Simulation summary

Q: What does rev-vdW-DF2 give for SiH<sub>3</sub>N(CH<sub>3</sub>)<sub>2</sub> adsorbate on Ni/Si-terminated NiSi(111) with a preadsorbed iPr-amd density of 1.3 nm⁻² (1.54 nm² cell, iPr-amd: N,N'-diisopropylacetamidinate) (remark: an adsorbed state may be short-lived)?
A: The shortest bond from adsorbate N to surface Si is 2.04 Å, the C-N bond length within the adsorbate is 1.50 Å, the N-Si bond length within the adsorbate is 1.84 Å and the longest Si-H bond length within the adsorbate is 1.50 Å.